Calculated properties

- O_i in amorphous InGaZnO4 generated with a cooling rate of 270 K/ps, at a site where it rests at charge 0 as a peroxide ion, with O bonded to In at 2.18 Å, In at 2.21 Å, and O bonded to In at 2.11 Å: HISS (remark: a learned potential made the glass; not checked against measurements, and a related check on crystals missed; a single hole may be bound too weakly; one site in one model) (0/-) acceptor level below the conduction band 0.40 eV, (-/2-) double acceptor level below the conduction band 1.92 eV, (0/-) acceptor level above the valence band 3.17 eV, (-/2-) double acceptor level above the valence band 1.65 eV